EuGeS3 (P-1): theory against experiment

Density. Calculations give 4.34 g/cm³ with r2SCAN+rVV10. Experiment gives 4.24 g/cm³ (triclinic, X-ray density), 4.25 g/cm³ (triclinic, calculated from X-ray cell) and 4.22 g/cm³ (triclinic, directly measured).